Computed values

transition-state theory on r²SCAN+rVV10 predicts that RuO4 adsorbed on a full inhibitor layer of octylphosphonic acid (bound by OctPO3H2 + NH2* → PC8H18O3* + NH3; 4.3 per nm²) on a-Si3N4 slab terminated by NH2 (4.3 nm⁻²) and NH (4.3 nm⁻²) (1.16 nm² surface unit cell, gas-phase pressure of 10 Pa) (remark: not checked against measurements; one patch of a glass that a learned potential made; the slab has a lower form; with estimated vibrations) has a log10 of the equilibrium fractional coverage by the intact molecule, ignoring reactions (250 °C) of -7.7. transition-state theory on optB88-vdW//r²SCAN+rVV10 gives tricarbonyl(trimethylenemethane)ruthenium adsorbed on a full inhibitor layer of acetic acid (bound by AcOH + OH* → C2H3O2* + H2O; 6.7 per nm²) on amorphous HfO2 with 6.7 OH per 100 Å² of surface (1.19 nm² surface unit cell, gas-phase pressure of 10 Pa) (remark: not checked against measurements; one patch of a glass that a learned potential made; with estimated vibrations) a log10 of the equilibrium fractional coverage by the intact molecule, ignoring reactions (250 °C) of -6.6. transition-state theory on optB88-vdW//r²SCAN+rVV10 gives bis(cyclopentadienyl)dimethylhafnium adsorbed on a full inhibitor layer of (dimethylamino)trimethylsilane (bound by SiMe3(NMe2) → SiC5H14N* + ½ H2; 2.0 per nm²), less one molecule per cell, on clean (110) facet of W (1.48 nm² surface unit cell, gas-phase pressure of 10 Pa) (remark: not checked against measurements; with estimated vibrations) a log10 of the equilibrium fractional coverage by the intact molecule, ignoring reactions (250 °C) of -0.2. transition-state theory on optB88-vdW//r²SCAN+rVV10 gives bis(acetylacetonato)dioxomolybdenum adsorbed on clean (110) facet of Mo (1.54 nm² surface unit cell, gas-phase pressure of 10 Pa) (remark: not checked against measurements; the adsorbed molecule has a nearly broken bond) a log10 of the equilibrium fractional coverage by the intact molecule, ignoring reactions (250 °C) of 0.0. transition-state theory on ωB97M-V//r²SCAN+rVV10 gives butyl(dimethylamino)dimethylsilane adsorbed on amorphous SiO2 with 4.1 OH per 100 Å² of surface (1.45 nm² surface unit cell, gas-phase pressure of 10 Pa) (remark: not checked against measurements; one patch of a glass that a learned potential made; the slab has a lower form) a log10 of the equilibrium fractional coverage by the intact molecule, ignoring reactions (250 °C) of -4.7. transition-state theory on optB88-vdW//r²SCAN+rVV10 gives MoO2Cl2 adsorbed on bare TiC(100) slab (1.21 nm² surface unit cell, gas-phase pressure of 10 Pa) (remark: not checked against measurements) a log10 of the equilibrium fractional coverage by the intact molecule, ignoring reactions (250 °C) of 0.0. transition-state theory on r²SCAN+rVV10 gives methoxytrimethylsilane adsorbed on clean (111) facet of Cu (0.88 nm² surface unit cell, gas-phase pressure of 10 Pa) a log10 of the equilibrium fractional coverage by the intact molecule, ignoring reactions (250 °C) of -7.0. transition-state theory on r²SCAN+rVV10 gives octylphosphonic acid adsorbed on amorphous Al2O3 with 7.2 OH per 100 Å² of surface (2.22 nm² surface unit cell, gas-phase pressure of 10 Pa) (remark: not checked against measurements; includes a surface proton's move; one patch of a glass that a learned potential made; the slab has a lower form) a log10 of the equilibrium fractional coverage by the intact molecule, ignoring reactions (250 °C) of 0.0. transition-state theory on r²SCAN+rVV10 predicts that bis(2,4-dimethylpentadienyl)ruthenium adsorbed on a-MoO3 with 4.1 OH/nm² (Mo native oxide model) (1.46 nm² surface unit cell, gas-phase pressure of 10 Pa) (remark: not checked against measurements; a structure isn't fully relaxed; includes a surface proton's move; its electronic state is in doubt; one patch of a glass that a learned potential made; with estimated vibrations) has a log10 of the equilibrium fractional coverage by the intact molecule, ignoring reactions (250 °C) of -2.8. transition-state theory on rev-vdW-DF2//r²SCAN+rVV10 predicts that tetrakis(ethylmethylamido)hafnium adsorbed on a full inhibitor layer of aniline (bound by aniline → C6H6N* + ½ H2; 1.9 per nm²), less one molecule per cell, on bare Ru(0001) (1.57 nm² cell, gas at 10 Pa) (remark: not checked against measurements; with estimated vibrations) has a log10 of the equilibrium fractional coverage by the intact molecule, ignoring reactions (250 °C) of 0.0.